Calculated properties

Crystal; Symmetry; System; Theory; Result
La₂O₇Ti₂; Cmc2₁; +2% biaxial strain in the (001) plane; r2SCAN; maximum first-shell Ti–neighbour separation r_max 2.184 Å
PtSiTi; Pnma; -0.8% biaxial strain in the (001) plane; PBE; "maximum first-shell Ti–neighbour separation r_max 3.357 Å; lattice strain Δd/d_0 of the (001) planes 0.590 %"
Si₈Ti₃Zr; C222; -; PBE; maximum first-shell Ti–neighbour separation r_max 2.852 Å
CHfNTi; Cm; -0.75% uniaxial strain along [010]; PBEsol; "maximum first-shell Ti–neighbour separation r_max 2.256 Å; mean transverse normal strain 0.163 %"